| compound | symmetry | case | theory | remark | result |
|---|---|---|---|---|---|
| ordered KTa0.5Nb0.5O3 | Pm | -4.5% biaxial strain in the (001) plane, other dimensions held | DFT (PBEsol) | doubtful | harmonic mean of the directional hole effective masses 1.374 mₑ |
| Sn3S5Se | P3m1 | -1.5% biaxial strain in the (0001) plane | DFT (LDA) | - | harmonic mean of the directional hole effective masses 0.517 mₑ; strain energy 4.791 meV atom⁻¹; mean biaxial stress (tension positive) -2.388 GPa |